At the DFT-r2SCAN level, substitutional Mn on Si sites at the (110) twin boundary of MnP-type NiSi (substituting for Si 3.3 Å from the boundary plane, one solute atom per 0.68 nm²) (remark: not checked against measurements) shows an energy change on moving the solute from a substitutional site in bulk NiSi to the segregation site of -0.08 eV.